First-principles data

Crystal  Space group  Functional  Result
YIrPdSi2  I-4m2  r2SCAN  Vzz(Y) -1.49 ×10²¹ V/m²; EFG asymmetry (Y) 0.00; Vzz(Pd) 1.94 ×10²¹ V/m²; EFG asymmetry (Pd) 0.00; modulus of the palladium nuclear quadrupole coupling e²Qq/h 30.9 MHz; highest pure quadrupole resonance frequency of palladium 9.28 MHz
Pt2Zr2La  I4/mmm  r2SCAN  G 38.2 GPa; E-modulus 103 GPa; negative ratio of transverse to axial strain 0.35; crystallographic density Dx 10 g cm⁻³; bulk modulus 117 GPa; Ranganathan–Ostoja-Starzewski anisotropy index 0.33
Ga4RhMg3  C2/m  r2SCAN  unscreened intraband plasma energy 4.92 eV; unscreened plasma energy (minimum over polarisation directions) 4.07 eV; lowest plasmon energy 13.99 eV; plasmonic FOM (−Re ε/Im ε) at 633 nm 0.28; αs (opaque sample) 33 %; visible light transmittance of a 10 nm film 20 %
Sc8SbAs3Te4  R-3m  r2SCAN  modulus of the arsenic nuclear quadrupole coupling e²Qq/h 3.46 MHz; highest pure quadrupole resonance frequency of arsenic 1.75 MHz